Within optPBE-vdW, GaZn₃Sc₄ (space group R-3m, No. 166) is found to have an E_f of -0.46 eV atom⁻¹.
Al₂RhRu₂Ti (space group Cmmm, No. 65) (+1.2% axial strain in the [010] direction) was studied in GGA-PBEsol, where its minimum optical phonon frequency ω_min at the Γ point (imaginary modes negative) equals 131.5 cm^-1.
GaIn₃N₄ (space group Pm, No. 6) was studied in GGA-PBEsol, where its minimum optical phonon frequency ω_min at the Γ point (imaginary modes negative) equals 83.84 cm^-1.
V3GaO6 (space group R3) (on the lattice of ScV3O6) was studied in r²SCAN, where its DOS near E_F (about ±0.2 eV) equals 0.318 states/eV per atom, its spin polarization near the Fermi level equals 100 % and its highest spin magnetic moment among all atomic sites equals 1.690 Bohr magnetons.